crystal & system & method & remark & initial-state ΔBE(O 1s) vs. the O mean in the defect-free film [eV] & O 1s binding energy shift without final-state effects, relative to the same atom in the absence of the defect [eV] \\
\hline
amorphous InGaZnO4 & O atom (bonded to 1 In, 1 Ga and 2 Zn; 3.27 Å from the defect) at interstitial H (charge -1; as a hydroxyl; nearest metals Zn at 2.2 Å, Zn at 2.4 Å, In at 2.8 Å, Ga at 2.9 Å and Zn at 3.1 Å) & r²SCAN & not checked against measurements; a learned potential made the glass; metals trap two of the electrons, and in HSE06 such forms are almost never as stable as charge +1; includes a lasting rearrangement of the glass; without the cell's charged background, about 0.2 eV higher per unit of positive charge; with the core hole its sign may differ & 0.10 & -0.16 \\